Formula	Symmetry	Case	Theory	Remark	Result
substitutional Ga on an Hf site near the amorphous HfO2/amorphous InGaZnO4 interface	-	at a depth of 0.6 Å in amorphous HfO2 from interface 2, 8-fold coordinated by O	HSE06	one site in one model; involves a charge at which the stack's own anions bond to each other; this method missed its lab check; includes rebonding	configuration-coordinate difference ΔQ between the +1 and -1 charge states 16.2 amu^½ Å
monoclinic HfO2	P21/c	interstitial W, net spin 1 μB at charge -1 and 0 μB at charge -2	DD-r²SCAN	the host also self-traps holes; such values missed their lab check	vertical emission energy for radiative capture of a hole by the defect in charge state -2 4.87 eV
S vacancy with added N near the interface of amorphous SiO2 on monolayer MoS2	-	1.5 Å from interface 1 in monolayer MoS2	r²SCAN+rVV10	one site in one model; shallow levels aren't counted	q_stable at EF = EV(monolayer MoS2) 0.00 e; ground-state defect charge q with εF at the monolayer MoS2 conduction-band minimum -1 e
AlCl3 adsorbed on Al-terminated γ-TiAl(110) precovered with 6.6 I per nm²	-	1.37 nm² cell	r²SCAN+rVV10//rev-vdW-DF2	the same calculation in rev-vdW-DF2 missed its lab check on clean surfaces; the surface itself rearranges; may include a further rebuilding of the surface; the slab's lower magnetic state isn't used	energy of adsorption (negative = exothermic) -0.86 eV
IGZO	P2/m	F interstitial defect (F(i)), Ga and Zn ordered in rows, charge +2, spin 3/2, about Cs symmetry, nucleus: In with 6 O at 2.14 to 2.25 Å, 7.38 Å from the atom with the most spin, mean of 2 alike	r²SCAN on HSE06 geometries	the sign means little, as η is near 1	NQCC of ¹¹⁵In 137 MHz
indium interstitial close to the amorphous Al2O3/amorphous InGa3Zn2O8 interface	-	4.9 Å from interface 2 in a-Al2O3, bonded to 5 O for q = +3 and to 2 O for q = +1	HISS	one site in one model; shallow levels aren't counted; includes a wider rearrangement of the stack; the defect moves or rebonds away from this site	stable charge state at the a-InGa3Zn2O8 VBM 3 e; stable charge state with the Fermi level at the conduction band minimum of a-InGa3Zn2O8 1 e
elementary step CHC(O)CC(CH)O* + * → CHC(O)CCO* + CH* on Ir(100)	-	-	harmonic transition-state theory on RPBE//rev-vdW-DF2	-	log10 of the forward rate constant in s⁻¹ at 200 °C 4.9; log10 of the forward rate constant in s⁻¹ at 300 °C 6.5; log10 of the forward rate constant in s⁻¹ at 400 °C 7.5; lg(k_rev/s⁻¹) at 300 °C, site-normalised, unit coverages 3.9
beta-silicon nitride	-	Pb incorporated on the Si sublattice (Pb(Si)), neutral charge state	r2SCAN	-	on-site force constant of Pb along the softest direction 23.6 eV/Å²; intermediate principal value of the onsite force-constant tensor Φii of the lead atom 28.0 eV/Å²; largest eigenvalue of the on-site force-constant matrix of Pb 33.5 eV/Å²
an O vacancy with added H near the interface of Al2O3 on Ga-terminated GaAs(001)	-	0.1 Å into the amorphous Al2O3 from interface 1, the upper cation-terminated (001) face of GaAs against Al2O3	HISS	one site in one model; the same calculation in HSE06 missed its lab check	energy of the +1/-1 transition level relative to the valence-band edge of GaAs 1.26 eV
clean aluminum (111) surface	-	ordered monolayer of the phosphonic acid C12H27O3P (R-PO(OH)2 → RPO3H* + ½ H2, R = dodecyl)	r²SCAN+rVV10 on rev-vdW-DF2 geometries	not checked against measurements; a thicker slab binds a little more weakly; a small difference, which magnifies errors	grafting energy per additional molecule between grafting densities of 3.63 and 4.15 nm⁻² (negative = favourable) -3.0 eV; grafting energy per additional molecule between grafting densities of 4.15 and 4.84 nm⁻² (negative = favourable) -3.6 eV
an O vacancy near the interface of amorphous HfO2 on amorphous In2O3	-	5.4 Å into the amorphous HfO2 from interface 1, at a site bonded to 2 Hf	r2SCAN	one site in one model; one charge is only metastable; a nearby site is lower; a lower state of another sort isn't counted; not converged with the cell's size; a lower structure may be missing; the same calculation in HSE06 missed its lab check	defect level (+2/+1) above EV of a-In2O3 2.97 eV; defect level (+2/0) above EV of a-In2O3 2.63 eV
zinc substituting for copper at the coincidence interface of Al-terminated θ-phase CuAl2(001) with TiN(001)	-	solute substitution for Cu at a distance of 2.2 Å from the interface plane, one solute per 0.72 nm², 1:4 surface-cell coincidence, 0° rotation, strain on TiN 0.3% and 0.3%	r2SCAN	not checked against measurements; an idealized interface, with no sites tried inside the TiN	segregation energy E_seg (zero: solute substituting in bulk CuAl2, negative: bound) 0.19 eV
m-zirconium dioxide	-	Ir incorporated on the Zr sublattice (Ir(Zr)), total spin moment of 1 μB in the 0 charge state and 0 μB in the -1 charge state	DD-r²SCAN	such barriers missed their lab check, and real ones can be far lower	classical e⁻ capture barrier (CCD curve crossing, q_initial = 0) 1.53 eV; non-radiative electron-capture barrier by Marcus theory, starting from charge state 0 1.44 eV
unsupported 5-cation-layer Hf0.5Zr0.5O2 (111) slab cleaved from the monoclinic P21/c phase	-	plane-by-plane Hf/Zr alternation, 1 × (3 O exchanged for 2 N) per surface, cell area 49 Å²	r²SCAN+rVV10	not checked against measurements	average metal–oxygen bond distance for O bonded to 4 cations on the side with the lower vacuum level 2.22 Å; average Bader charge of O bonded to 4 cations at the surface with the lower vacuum level -1.37 e
amorphous In-Ga oxide (In:Ga = 1:1)	-	O atom (bonded to 1 In and 2 Ga; 3.70 Å from the defect) at an O vacancy with one H 2.6 Å away (charge -1; as H on metal; the missing O was bonded to 2 In and 1 Ga; the metals nearest to the vacant site are Ga at 1.6 Å, In at 1.9 Å, In at 2.0 Å, Ga at 3.6 Å and In at 3.7 Å)	LAK on r²SCAN geometries	such values missed their lab check; a learned potential made the glass; metals trap two of the electrons, and in HSE06 such forms are almost never as stable as charge +1	electric quadrupole coupling constant C_Q of the O-17 nucleus 6.46 MHz
rhombohedral LaAlO3	R-3c	As on La's site	r2SCAN	-	nearest-neighbour As–O distance, charge state +2 1.79 Å; As displacement from the ideal lattice site, charge state +2 1.13 Å; nearest-neighbour As–O distance, charge state 0 1.88 Å; As displacement from the ideal lattice site, charge state 0 0.72 Å; nearest-neighbour As–O distance, charge state -1 1.91 Å; As displacement from the ideal lattice site, charge state -1 0.41 Å
amorphous In2O3	-	O atom (bonded to 4 In; 3.52 Å from the defect) at an O vacancy holding one H (charge -1; as H on metal; the missing O was bonded to 3 In; nearest metals In at 1.7 Å, In at 1.9 Å, In at 2.2 Å, In at 3.3 Å and In at 3.7 Å)	r2SCAN	not checked against measurements; a learned potential made the glass; the structure isn't a minimum in HSE06; it may ionize in a larger cell; metals trap two of the electrons, and in HSE06 such forms are almost never as stable as charge +1; without the cell's charged background, about 0.2 eV higher per unit of positive charge; with the core hole its sign may differ	initial-state contribution to the O 1s binding energy shift from the average over O atoms in the defect-free film -0.16 eV; O 1s binding energy shift without final-state effects, relative to the same atom in the absence of the defect -0.17 eV
otherwise clean GaAs(001)-β2(2×4)	-	reaction PH3(g) + Cl* → PH2* + HCl(g) (exchange with a surface group; the molecule's H atom bonds to the surface group's Cl atom, and the rest of the molecule stays on the surface) at a surface Ga atom at the trench's edge, a neighbouring As bears H, 2.55 nm² cell	ωB97M-V//r²SCAN+rVV10	not checked against measurements; a higher saddle may lie on the way; the barrier may be largely the molecule's release from another site; the path ends above the lowest product, and the step's own rise may be far lower	overall barrier height, largest energy difference between any state and a later, higher one, counting desorption 2.37 eV
diamond cubic Si	Fd-3m	Au on Si's site next to interstitial Si, net spin 0 μB at charge +1 and 1 μB at charge 0	DD-r²SCAN	it has rearranged away from the named sites; one charge is never the lowest (negative U)	(+/0) CTL above the VBM 0.95 eV; (+/0) CTL below the CBM 0.20 eV
gaseous MoClBr4	-	name: tetrabromochloromolybdenum	binary-encounter-Bethe (BEB) theory on G0W0 levels//ωB97X-D3(BJ)	not checked against measurements	total electron-impact ionization cross section at 10 eV 0.135 Å²; total electron-impact ionization cross section at 12 eV 1.68 Å²; total electron-impact ionization cross section at 15 eV 5.88 Å²; total electron-impact ionization cross section at 20 eV 12.5 Å²; total electron-impact ionization cross section at 30 eV 20.3 Å²; total electron-impact ionization cross section at 50 eV 25.4 Å²
Pd_4 cluster on the clean wurtzite ZnO(10-10) surface	-	lowest-energy isomer identified, without surface reaction	rev-vdW-DF2	the same calculation in r2SCAN+rVV10 missed its lab check	cluster binding energy per atom vs. separated adatoms on the surface (positive = bound) 0.71 eV; single-atom removal energy, referenced to an isolated adatom on the surface 1.13 eV; formation energy per atom with respect to bulk metal 1.35 eV; cohesive energy per atom of the adsorbed cluster, including its bonding to the surface, vs. free atoms (positive = bound) 2.67 eV; energy required to break up into separate 2- and 2-atom clusters on the surface 1.85 eV
α-cristobalite SiO2(101) surface with 4.9 single silanol groups per nm²	-	band of the O-H stretch of OH bonded to Hf (the highest in wavenumber of 3 such; one mode per cell) at the reacting site after the step O-HfCl(OH)2* + H2O → O-Hf(OH)3* + HCl (earlier: HfCl4 binds at O-H and loses Cl as HCl, then H2O replaces the grafted group's Cl with OH, releasing HCl (twice)), cell covering 1.6 square nanometres	PBEsol	not checked against measurements; the product may have lower forms	infrared intensity per cell for polarization perpendicular to the surface 110 km/mol
zinc-blende ZnS	F-43m	Mn interstitial defect (Mn(i))	r²SCAN with HSE06 band edges	a lower state may be missing; less sure for a partly filled d or f shell; the host's gap may be too narrow	(2+/+) CTL above the VBM 2.12 eV; (2+/+) CTL below the CBM 1.26 eV; (+/0) CTL above the VBM 3.07 eV; (+/0) CTL below the CBM 0.31 eV
amorphous In-Ga mixed oxide with a molar In-to-Ga ratio of 1:5	-	O atom (bonded to 3 Ga; 3.14 Å from the defect) at interstitial H (charge -1; as a hydroxyl; nearest metals Ga at 2.2 Å, Ga at 2.3 Å, Ga at 2.3 Å, Ga at 2.6 Å and Ga at 2.7 Å)	LAK on r²SCAN geometries	such values missed their lab check; a learned potential made the glass; metals trap two of the electrons, and in HSE06 such forms are almost never as stable as charge +1; includes a lasting rearrangement of the glass	electric quadrupole coupling constant C_Q of the O-17 nucleus 5.33 MHz
hydrogenated amorphous silicon carbonitride (SiCN:H) with 21% H (modelled as Si46N32C26H28)	-	reaction Si-C + H2 → Si-H + H-C of one molecule with one Si-C bond, at one 1.9 Å bond picked for a low product, with the attacked Si bonded to 2 N and 2 C, and the leaving C to 3 Si at angles of 110° and 117° to the bond	transition-state theory on r²SCAN+rVV10	not checked against measurements; the glass is a bond-switching model; other bonds change too; this glass's gap and easiest reactions may be those of defects; may be several orders of magnitude too high; no tunnelling or back reaction	lg k at 25 °C (rate constant k in s⁻¹, reactant molecule already beside the bond) -14.5; log10 of the reaction rate per bond in s⁻¹ at 25 °C, in equilibrium with the gas at 1 bar -36.0
an N vacancy near the interface of Al2O3 on GaN(0001)	-	0.9 Å into the GaN from interface 2, the N face, (000-1), of GaN against Al2O3	r2SCAN	one site in one model; a metastable level in HSE06; the same calculation in HSE06 missed its lab check	energy of the +2/+1 transition level relative to the valence-band edge of GaN 0.19 eV
fluorine-on-oxygen substitutional defect in amorphous indium-gallium-zinc oxide (In:Ga:Zn molar ratio of 5:1:3)	-	in place of an O atom that was bonded to two Zn (1.91, 1.98 Å) and two In (2.29, 2.50 Å)	r2SCAN	a learned potential made the glass; not checked against measurements; one site in one model; includes a lasting rearrangement of the glass	Fermi level, counted upwards from the conduction band minimum, at which the ion takes two electrons and parts into a neutral O vacancy and a distant ion (charge +1) 1.52 eV
w-aluminum nitride	-	Ir incorporated on the Al sublattice (Ir(Al)), charge -2, spin 1, about C3v symmetry, nucleus: Ir with 4 N at 2.03 to 2.25 Å, part of the defect and with the most spin	DD-PBE0 on HSE06 geometries	transition-metal guests' couplings missed their lab check; the orbital term is left out, and may be large; the isotropic part lacks core polarization	anisotropic ¹⁹³Ir hyperfine constant b (A∥ = a + 2b) -4.55 MHz
Si(OSiH3)2(SiH3)-H + H2SO5 reaction in water oxidizing the Si-H bond (cluster model of silicon's native oxide)	-	3 additional explicit solvent waters, etchant standard state 1 mol/L, etchant pieces together from the start, non-lowest alternative, single-step oxidation	ωB97M-V/C-PCM//B3LYP-D4	this method missed its lab check	largest free energy barrier at 25 °C measured from the reactants or any preceding minimum 147.0 kJ/mol
W_Ni substitutional defect at the (101) twin boundary of MnP-type NiSi	-	areal solute density 0.99 atoms/nm²	r2SCAN	not checked against measurements; a lower structure may exist	ΔE_seg, most stable site, referenced to the like site in bulk NiSi (negative for binding) -0.21 eV
initially clean Ge(100)-p(2×2) (asymmetric dimers) with 3.1 O/nm² added	-	recoil ejection of O from the surface, single recoil event of 7.963 eV, O knocked outward at 0° to the surface normal, starting 0.13 Å below the highest atom, 2 O-Ge bonds to the substrate, 1.28 nm² supercell at 0 K	r²SCAN molecular dynamics	-	normal kinetic energy of the O atom at 66.34 fs 0.66 eV; normal kinetic energy of the O atom at 86.48 fs 0.49 eV
amorphous In-Ga-Zn oxide (In:Ga:Zn = 1:3:2)	-	O atom (bonded to 3 Ga; 3.63 Å from the defect) at interstitial H (charge +1; as a hydroxyl; nearest metals Ga at 2.4 Å, Zn at 2.6 Å, In at 3.0 Å, Ga at 3.1 Å and Zn at 3.3 Å)	LAK on r²SCAN geometries	such values missed their lab check; a learned potential made the glass	electric quadrupole coupling constant C_Q of the O-17 nucleus 5.45 MHz